| crystal | case | theory | remark | result |
|---|---|---|---|---|
| amorphous In-Ga oxide (In:Ga = 1:5) | Ga atom (bonded to 4 O at 1.81 to 1.86 Å) (the lower in coupling of 2 such), defect-free, quenched sample 3 | r2SCAN with semicore states | such values missed their lab check; a learned potential made the glass | quadrupole coupling C_Q of ⁷¹Ga -17.9 MHz |
| a-InGaZnO (In:Ga:Zn = 1:4:1) | Ga atom (bonded to 4 O; 3.29 Å from the defect) at interstitial H (charge +1; as a hydroxyl; nearest metals Ga at 2.3 Å, Ga at 2.6 Å, In at 2.7 Å, Zn at 3.0 Å and Ga at 3.2 Å) | r2SCAN meta-GGA | such values missed their lab check; a learned potential made the glass | quadrupole coupling C_Q of ⁷¹Ga -12.2 MHz; field-gradient asymmetry η 0.14 |
| amorphous Ga-Zn oxide (Ga:Zn = 1:1) | Ga atom (bonded to 4 O; 3.75 Å from the defect) at an O vacancy holding one H (charge -1; as H on metal; the missing O was bonded to 2 Ga and 1 Zn; nearest metals Zn at 1.7 Å, Ga at 1.7 Å, Ga at 2.1 Å, Zn at 3.4 Å and Ga at 3.5 Å) | HSE06 on r2SCAN geometries | such values missed their lab check; a learned potential made the glass; metals trap two of the electrons; the sign means little, as η is near 1 | quadrupole coupling C_Q of ⁷¹Ga 21.7 MHz |
| amorphous Ga-Zn mixed oxide with a molar Ga-to-Zn ratio of 5:1 | Ga atom (bonded to 4 O at 1.79 to 1.88 Å) (the higher in coupling of 2 such), quenched, defect-free, sample ID 8 | r2SCAN with semicore states | such values missed their lab check; a learned potential made the glass | quadrupole coupling C_Q of ⁷¹Ga -20.3 MHz |
| amorphous Ga2O3 | Ga atom (bonded to 4 O; 3.96 Å from the defect) at an O vacancy (charge +2; the missing O was bonded to 3 Ga; nearest metals Ga at 1.9 Å, Ga at 2.2 Å, Ga at 2.9 Å, Ga at 3.0 Å and Ga at 3.2 Å) | r2SCAN meta-GGA | such values missed their lab check; a learned potential made the glass; includes a lasting rearrangement of the glass | quadrupole coupling C_Q of ⁷¹Ga 17.1 MHz; field-gradient asymmetry η 0.65 |
| amorphous In-Ga mixed oxide with a molar In-to-Ga ratio of 1:2 | Ga atom (bonded to 4 O; 3.59 Å from the defect) at an O vacancy holding two H (charge +2; as one H on metal and a hydroxyl; the missing O was bonded to 1 In and 2 Ga; nearest metals Ga at 1.9 Å, In at 2.2 Å, Ga at 2.5 Å, Ga at 2.8 Å and Ga at 3.6 Å) | HSE06 on r2SCAN geometries | such values missed their lab check; a learned potential made the glass; the sign means little, as η is near 1 | quadrupole coupling C_Q of ⁷¹Ga -16.3 MHz |
| a-InGaZnO (In:Ga:Zn = 10:1:1) | Ga atom (with a share of the trapped electrons; neighbours O at 1.87, 1.88 and 1.89 Å; nearest metal In at 2.76 Å; 1.61 Å from the defect) at an O vacancy with one H 2.5 Å away (charge -1; as H on metal; the missing O was bonded to 2 In and 1 Ga; the metals nearest to the vacant site are In at 1.4 Å, Ga at 1.6 Å, In at 2.2 Å, In at 3.2 Å and In at 3.5 Å) | LAK on r2SCAN geometries | such values missed their lab check; a learned potential made the glass; metals trap two of the electrons, and in HSE06 such forms are almost never as stable as charge +1 | quadrupole coupling C_Q of ⁷¹Ga -13.3 MHz; field-gradient asymmetry η 0.45 |
| amorphous In-Ga-Zn oxide (In:Ga:Zn = 3:1:2) | Ga atom (bonded to 4 O; 3.60 Å from the defect) at an O vacancy (charge 0; the missing O was bonded to 2 In, 1 Ga and 1 Zn; nearest metals In at 1.7 Å, Ga at 1.8 Å, In at 2.7 Å, Zn at 2.7 Å and Ga at 3.6 Å) | LAK on r2SCAN geometries | such values missed their lab check; a learned potential made the glass | quadrupole coupling C_Q of ⁷¹Ga 21.1 MHz |